Formula  Symmetry  System  Functional  Remark  Result
cyclo[C(CHCH2)CHCHCHCHCH] adsorbed on Ru(0001)  -  -  detailed balance with unit sticking on r2SCAN+rVV10//rev-vdW-DF2  the same calculation in rev-vdW-DF2 missed its lab check on binding energies  lg(k_des/s⁻¹) at T = 200 °C -26.7; lg(k_des/s⁻¹) at T = 300 °C -18.6; lg(k_des/s⁻¹) at T = 400 °C -13.0
clean (111) surface of copper  -  Sb atom (bonded to 3 C, and to 3 Cu of the surface) of intact adsorbed SbMe3, coverage 1.14 per nm²  RPBE ΔSCF on r2SCAN+rVV10 geometries  its lab check passed, but had no case like this; its calibration, in a metal, may not carry over  Sb 3d5/2 binding energy (referenced to the Fermi level, calibrated to one measured line) 529.06 eV
gas-phase ion-pair formation e⁻ + Zr(NMe2)(OH)2 → Zr(NMe2)(OH)⁺ + OH⁻ + e⁻  -  -  ωB97M-V//ωB97X-D3(BJ)  not checked against measurements  minimum energy thermochemically required for the reaction at 0 K 9.64 eV
amorphous mixed oxide of indium, gallium and zinc in the atomic proportions 3:1:2  -  O atom (bonded to 3 In and 1 Zn at 2.05 to 2.45 Å), defect-free, quenched sample 2  HSE06 on r2SCAN geometries  such values missed their lab check; a learned potential made the glass  ¹⁷O quadrupole coupling C_Q (eQV_zz/h) -2.66 MHz
tantalum nitride (TaN)  P-6m2  free-standing [2-1-10] nanowire (d = 0.43 nm), 4 atoms per repeat, as Ta2N2, 300 K, current along the wire  r2SCAN  not checked against measurements; magnetic here, unlike the bulk, perhaps spuriously  G_ball 1.50 G₀; ballistic Landauer conductance per cross-sectional area G/A 0.791 ×10¹⁵ S/m²; specific ballistic conductance (G/A) divided by its bulk value 22.1; CRTA conductivity divided by the bulk value at identical τ 34.0; ballistic conductance fraction max(G↑, G↓)/(G↑ + G↓) 100 %
otherwise H-terminated Si(001)-2×1  -  band of the Ge-Cl stretch of Cl bonded to Ge (one mode per cell) at the reacting site before the step Cl* + H* → HCl(g) (with one atom from each of two neighbouring top atoms that aren't dimerised (GeH-Cl and GeH-H); each site atom also has an outer H), 2.4 nm² cell  PBEsol  not checked against measurements  infrared intensity I_⊥ (per cell, field perpendicular to the surface plane) 16 km/mol
solid Ru(C11H17)(C7H5F6) (C11H17 has SMILES CCc1c(C)c(C)[c-](C)c1C, C7H5F6 has SMILES C=C(C=C([CH2-])C(F)(F)F)C(F)(F)F)  -  molecular crystal, space group P21, 2 formula units per primitive cell  r2SCAN-D4//rev-vdW-DF2  the same calculation in rev-vdW-DF2 missed its lab check on differences between like compounds  E_sub (no ZPE or thermal corrections) 99.7 kJ/mol; Δ_subH at 298 K (approximated by static Δ_subE − 2RT) 94.7 kJ/mol; change in D4 dispersion energy on sublimation (static, gas minus crystal) 68.4 kJ/mol
reaction AlH3(N(CH3)3)(g) + 1/2 [RhCl3]2(g) → RhAl(s) + N(CH3)3(g) + 3 HCl(g)  -  -  ωB97M(2) with measured sublimation enthalpies and rev-vdW-DF2's formation energy of the solid  the same calculation in ωB97M-V missed its lab check  reaction enthalpy ΔH at T = 298 K -4.24 eV
the gas-phase dissociative electron attachment e⁻ + As(OEt) → As + OEt⁻  -  -  CCSD(T)//ωB97X-D3(BJ)  not checked against measurements  minimum energy thermochemically required for the reaction at 0 K 1.00 eV
amorphous mixed oxide of indium, gallium and zinc in the atomic proportions 1:4:1  -  In atom (with a share of the trapped electrons; neighbours O at 2.11, 2.14, 2.15, 2.31 and 2.51 Å; nearest metal In at 2.92 Å; 2.91 Å from the defect) at interstitial H (charge -1; as a hydroxyl; nearest metals Ga at 2.4 Å, Zn at 2.6 Å, In at 2.8 Å, In at 2.9 Å and Ga at 3.2 Å)  r2SCAN ΔSCF  not checked against measurements; a learned potential made the glass; metals trap two of the electrons, and in HSE06 such forms are almost never as stable as charge +1; without the cell's charged background, about 0.2 eV higher per unit of positive charge  In 3d XPS binding energy shift vs. the mean over In atoms in the defect-free film -0.62 eV
IGZO (InGaZnO₄)  P2/m  nearest-neighbor Sn_{Ga}–Mg_{Zn} pair, Ga and Zn ordered in rows, charge +1, atom: O with 1 Ga at 1.91 Å, 1 Mg at 1.99 Å, 1 Sn at 1.99 Å and 1 Zn at 2.41 Å, 2.0 Å from the defect  PBEsol ΔSCF on r2SCAN geometries  such values missed their lab check  O 1s core-level shift relative to the same site in the perfect crystal 0.61 eV; O 1s core-level binding energy shift relative to the average over O sites in the perfect crystal 0.88 eV
gaseous ZnEt2(NH3)  -  name: amminediethylzinc  ωB97M-V//ωB97X-D3(BJ)  more diffuse functions might bind the anion more; the ion is at best metastable  Zn 4s weight in the excess-electron MO of the fragmented anion 27 %; C 2p weight in the excess-electron MO of the fragmented anion 12 %; C 2s weight in the excess-electron MO of the fragmented anion 7 %; proportion of the fragmented anion's extra-electron orbital not accounted for by shells occupied in the isolated atoms 51 %; √⟨r²⟩ for the orbital holding the added electron in the fragmented anion 3.0 Å
bare Ru(0001) versus methylated amorphous SiO2 (a model of SiOCH), with 2.8 Si-CH3 and 1.4 OH per nm²  -  initial uptake of tricarbonyl(trimethylenemethane)ruthenium after the inhibitor acetic acid (100 Pa; a layer with a one-molecule gap in each cell wherever it stays, which leaves SiOCH with none), precursor at 10 Pa  transition-state theory on r2SCAN+rVV10 (no better than guessing on published processes)  this method missed its lab check on sticking probabilities; first steps on ideal surfaces, not a film's selectivity; one patch of a glass that a learned potential made; the slab may have a lower form; this approach missed its lab check on selectivity; uptake on Ru(0001) is rough; uptake on SiOCH may be too low  log10 of the uptake rate ratio of Ru(0001) to SiOCH at 150 °C -11.9
transformation of Ti(OH)₃(OHf(OH)₃) into P(O)(OH)₂(OHf(OH)₃) by aqueous H₃PO₄ with Ti(OH)₄ as the by-product  -  undissociated molecules at 1 mol/L in pure water, no explicit solvent  ωB97M-V/SMD//B3LYP-D4  checked against only a few measurements  free-energy change ΔG from reactants to products at 25 °C -11.7 kJ/mol; change in electronic energy on reaction -6.9 kJ/mol
a-SiO₂ surface terminated by 4.1 Si-CH₃ nm⁻²  -  reaction HfCl4 → HfCl3* + Cl* (opening one of the surface's Si-O bonds), 1.45 nm² cell  r2SCAN+rVV10  not checked against measurements; may include the release of crowding strain; one patch of a glass that a learned potential made; the slab may have a lower form  adsorbed-product state energy with respect to the isolated reactants -1.33 eV
gaseous NCO  -  name: the neutral radical of the isocyanato ligand  ωB97M-V without VV10//ωB97X-D3(BJ)  -  μ_tot 0.68 D